With hybrid DFT (HSE06), we obtain for LuYLi2S4 (I-4m2) a computed energy gap of 2.96 eV. Calculations on Se substituting for I in PoSbI (C2/m) (substitution level 1/12) with BEEF-vdW yield a computed largest energy gap near the Fermi level of 0.311 eV and a computed HOMO-LUMO gap of 0.000 eV.